cubic PdAl2 in Fm-3m ((001) top surface, current along [110], single crystal with fully diffuse surfaces) was studied in r2SCAN + a Boltzmann size-effect model (remark: not checked against measurements; its bulk resistivity comes from a calculation that missed its lab check), where its resistivity of a 5 nm wide square wire at 295 K equals 23.1 uOhm cm, its resistivity of a 10 nm wide square wire at 295 K equals 14.4 uOhm cm and its resistivity of a 20 nm wide square wire at 295 K equals 10.0 uOhm cm.

The reaction HfCp2Cl2 → Hf(C5H5)2Cl* + Cl* (HfCp2Cl2 = dichlorobis(cyclopentadienyl)hafnium) at a full inhibitor layer of butanethiol (bound by BuSH → C4H9S* + ½ H2; 5.7 per nm²) on bare Ru(0001) (1.57 nm² cell, gas at 10 Pa) was studied in transition-state theory on rev-vdW-DF2//r2SCAN+rVV10 (remark: not checked against measurements; a surface atom is drawn up, over an unknown barrier; from a constrained structure, not a true saddle; the inhibitors move aside, over an unknown barrier; with estimated vibrations), where its Arrhenius activation energy of the reaction from the adsorbed state at 250 °C equals 5.88 eV, its log10 of the surface reaction rate constant relative to the adsorbed state, k in s⁻¹, T = 250 °C equals -45.0 and its lg of the reactive collision probability at the surface at 250 °C equals -58.9.

Within r2SCAN-D4//ωB97X-D3(BJ), the gas-phase dissociative ionization e⁻ + ZnMe2(NMe3) → ZnMe2 + NMe3⁺ + 2 e⁻ (remark: not checked against measurements) is found to have a thermochemical onset at 0 K of 7.87 eV.

Within scalar-relativistic r2SCAN, an isolated Zn⁰–Y⁰ atom pair (lowest electronic state found, spin-unrestricted) is found to have a net number of unpaired spins at a separation of 0.25 Å of 3, a net number of unpaired spins at a separation of 0.3 Å of 1, a net number of unpaired spins at a separation of 0.35 Å of 1, a net number of unpaired spins at a separation of 0.4 Å of 1, a net number of unpaired spins at a separation of 0.45 Å of 1 and a net number of unpaired spins at a separation of 0.5 Å of 1.